NaLiAu2Pb2Te4 (P2) was studied in DD-r2SCANH, where its computed band-gap energy equals 1.6 eV.